Simulation summary

TaOBr$_2$ in #12 by vdW-DF-cx => atomic volume 22.5 Å³ per atom
Nb$_2$O$_3$F$_3$(0001) in #166 by r2SCAN meta-GGA => E$_{surf}$ 0.70 J/m^2